We ran ωB97M-V//ωB97X-D3(BJ) on gaseous In(iPr-fmd)2 (name: bis(N,N'-diisopropylformamidinato)indium) (remark: not checked against measurements) and found that its vertical ionization energy is 6.32 eV, its adiabatic ionization energy is 4.93 eV, its vertical electron affinity is 0.85 eV, its adiabatic electron affinity (the anion is rearranged) is 1.92 eV and its anion vertical detachment energy (the anion is rearranged) is 3.03 eV. We ran CCSD(T)//ωB97X-D3(BJ) on gaseous OsO2 (name: osmium dioxide) and found that its vertical ionization energy is 10.16 eV.